Calculated properties

compound; case; theory; remark; result
a-In–Ga–Zn–O with cation ratio In:Ga:Zn = 2:1:1; "In atom (neighbours O at 2.05, 2.07, 2.07 and 2.10 Å; nearest metal Ga at 2.98 Å; 2.12 Å from the defect) at an O vacancy (charge +2; the missing O was bonded to 4 In; nearest metals In at 2.1 Å, In at 2.2 Å, In at 2.6 Å, In at 2.9 Å and In at 3.5 Å)"; LAK on r²SCAN geometries; "such values missed their lab check, which had only other elements; a learned potential made the glass"; "indium-115 quadrupolar coupling C_Q 248 MHz; quadrupolar asymmetry parameter η_Q 0.37"
clean Co(0001) surface; "bis(cyclopentadienyl)cobalt adsorbed on a full inhibitor layer of acetylacetone (enol) (bound by Hacac → C5H7O2* + ½ H2; 2.7 per nm²), less one molecule per cell,, lateral cell area: 1.47 nm²"; transition-state theory on r²SCAN+rVV10; "not checked against measurements; with estimated vibrations"; "molecular desorption activation energy from the local Arrhenius slope at 250 °C 1.04 eV; log10 A (s⁻¹), molecular desorption, 250 °C 18.4; log10 of the rate coefficient for molecular desorption in s⁻¹ at 150 °C 5.9; log10 of the rate coefficient for molecular desorption in s⁻¹ at 250 °C 8.3; log10 of the rate coefficient for molecular desorption in s⁻¹ at 350 °C 9.9"
α-cristobalite SiO2(101) with 2.4 OSiMe3 and 2.4 OH per nm²; "F atom (in CHF2; bonded to C; one of 2 alike) of reacted CF2 (turned into CHF2 (with H from the slab, on C)), coverage 0.61 per nm²"; r²SCAN ΔSCF on r²SCAN+rVV10 geometries; "not checked against measurements; one of several forms of this termination; other products may be lower"; "F 1s CLS vs. C-bonded F in gas-phase CF2 -3.33 eV; F 1s initial-state shift vs. C-bound F in CF2(g) -2.06 eV; F 1s core-level shift minus its initial-state part, relative to F bonded to C in gas-phase CF2 -1.27 eV"
clean (0001)-oriented α-Al2O3 surface; "surface Al atom (bonded to 3 O, and to F of the adsorbate; 0.4 Å above the adsorbate-free surface's top heavy atom) beside intact adsorbed BF3, areal coverage of 0.73 per square nanometer"; r²SCAN ΔSCF on r²SCAN+rVV10 geometries; "its lab check passed, but had no case like this; partly dissociated, with a bond stretched by over 18%; its calibration, in a metal, may not carry over"; Al 2p3/2 BE (vs. E_vac of the adsorbate-free surface, one-point calibration to experiment) 79.26 eV
V_O + NH complex near the a-HfO2/a-In2O3 interface; d_int = 0.0 Å (in a-HfO2, from interface #1); TASK; "one site in one model; a metastable level in HSE06; the glass itself may hold the carrier; the passivant doesn't stay bonded at the defect; its depth differs with its charge; the same calculation in HSE06 missed its lab check"; Fermi level above the amorphous In2O3 VBM at which charge states +2 and +1 have equal formation energy 1.15 eV
gas-phase abstraction Ru(PhEt)(chd) + OH → Ru(cyclo[CH2CHCHCHCHCH])(PhEt) + H2O; PhEt: ethylbenzene, chd: 1,3-cyclohexadiene; transition-state theory with Eckart tunneling on PBE0-D3(BJ)//ωB97X-D3(BJ); "not checked against measurements; in ωB97M-V at 300 °C it's limited by collisions, so only an upper bound; part of the path wasn't followed, so the barrier may be higher; overstated, as the saddle lies below the reactants"; "log10(k_∞/cm³ molecule⁻¹ s⁻¹) at 100 °C -9.3; log10(k_∞/cm³ molecule⁻¹ s⁻¹) at 200 °C -9.2; log10(k_∞/cm³ molecule⁻¹ s⁻¹) at 300 °C -9.2; log10(k_∞/cm³ molecule⁻¹ s⁻¹) at 400 °C -9.2"
atomic Cl adsorbed on Si(100)-(2×1), with one Br on each dimer atom; coverage 0.85 per nm²; r²SCAN+rVV10; -; "surface distortion energy 1.21 eV; interaction energy between the deformed adsorbate and the deformed surface -2.61 eV; E_c^nl contribution to E_ads -0.21 eV; ΔZPE_ads 0.04 eV; highest harmonic wavenumber of the adsorbate 418 cm⁻¹"
adsorbed SiBr3Cl on Si-terminated Mo3Si(110); -; r²SCAN+rVV10//rev-vdW-DF2; the same calculation in rev-vdW-DF2 missed its lab check; "adsorption energy E_ads (negative = bound) -0.66 eV; E_f (vs. HCl(g), SiH4(g), HBr(g), H2(g)) -3.83 eV"
reduced-density amorphous InGaZnO4 (ρ = 5.53 g cm⁻³); Ga atom (bonded to 5 O at 1.89 to 2.14 Å), defect-free, melt-quenched sample 3; r2SCAN; "such values missed their lab check; a learned potential made the glass"; "C_Q (e²qQ/h) of ⁷¹Ga 11.8 MHz; quadrupolar asymmetry parameter η_Q 0.62"
a-In–Ga–Zn–O with cation ratio In:Ga:Zn = 1:2:1; "H atom (neighbours Ga at 1.54 Å (which has 3 O); nearest O at 2.48 and 2.50 Å) at interstitial H (charge -1; as H on metal; nearest metals Ga at 1.5 Å, Ga at 2.7 Å, In at 2.8 Å, Ga at 3.0 Å and Ga at 3.0 Å)"; LAK on r²SCAN geometries; "such values missed their lab check, which had only other elements; a learned potential made the glass; usually not the lowest form at this charge; includes a lasting rearrangement of the glass"; "electric quadrupole coupling constant C_Q of the ²H nucleus 0.084 MHz; quadrupolar asymmetry parameter η_Q 0.08"
surface reaction acac(ads) → CH3C(O)CHC(CH2)O(ads) + H(ads) on Ru(10-11); acac: acetylacetonate; harmonic transition-state theory on r²SCAN+rVV10//rev-vdW-DF2; the same calculation in rev-vdW-DF2 missed its lab check on barriers; "log10 of the forward rate coefficient in s⁻¹ at 200 °C 12.3; log10 of the forward rate coefficient in s⁻¹ at 300 °C 12.4; log10 of the forward rate coefficient in s⁻¹ at 400 °C 12.5; common logarithm of the rate constant of the back reaction in s⁻¹ per site, at 300 °C and unit coverages 6.2"
a-InZnO (In:Zn = 1:1); "In atom (with a share of the trapped electrons; neighbours O at 2.17, 2.18, 2.19, 2.49 and 2.53 Å; nearest metal Zn at 2.98 Å; 1.95 Å from the defect) at an O vacancy (charge 0; the missing O was bonded to 2 In and 2 Zn; nearest metals Zn at 1.6 Å, In at 2.0 Å, Zn at 2.1 Å, In at 2.3 Å and Zn at 3.4 Å)"; LAK ΔSCF on r²SCAN geometries; "not checked against measurements; a learned potential made the glass; it may ionize in a larger cell"; In 3d chemical shift in binding energy, referenced to the average of all In sites in the defect-free film -0.07 eV
gaseous CF3C(O)C(CF3)2; -; ωB97M-V//ωB97X-D3(BJ); not checked against measurements; adiabatic electron affinity E_ea 4.11 eV
HF-assisted H2O2 oxidation of the Si-Si bond of the Si model cluster Si(SiH3)F2-SiH3 in aqueous solution; +3 explicit H2O, [preassociated etchant] = 1 M, stepwise oxidation; ωB97M-V/SMD//B3LYP-D4; this method missed its lab check; "complexation free energy at 25 °C (reactant complex minus separated reactants) 26.0 kJ mol⁻¹; free energy of the adduct intermediate relative to the isolated reactants at 25 °C 39.2 kJ mol⁻¹; ΔG(25 °C) for separated reactants → TS2 (Si–Si and O–O cleavage with Si–O formation and H transfer) 69.0 kJ mol⁻¹; product-complex free energy at 25 °C, referenced to the free reactants -540.8 kJ mol⁻¹"
gas-phase dissociation Mo(EtCp)2H → Mo(EtCp)2 + H; -; PBE0-D3(BJ)//ωB97X-D3(BJ); not checked against measurements; ΔE_diss(0 K) 2.58 eV
N-doped 4H-SiC (P6₃mc, 1.0×10²¹ cm⁻³, 2.08% of Si sites substituted); periodic neutral impurity centers of 3m symmetry, hexagonal site with a first shell of 4 C, pristine r2SCAN lattice vectors, non-SOC calculation; TASK on r²SCAN geometries; "not checked against measurements; another form is close in energy, and other methods may prefer it"; "energy shift upon doping of the lowest majority-spin level of the split conduction band minimum -0.140 eV; spectral weight of the lowest-energy component of the split conduction band edge E_c for majority-spin electrons 21 %; dopant-induced energy shift of the second-lowest level arising from conduction-band-edge splitting in the majority-spin channel 0.087 eV; spectral weight of the second-lowest level into which the conduction band edge splits (majority spin) 65 %; shift on doping of the third-lowest level into which the conduction band edge splits (majority spin) 0.173 eV; spectral weight of the third-lowest level into which the conduction band edge splits (majority spin) 9 %"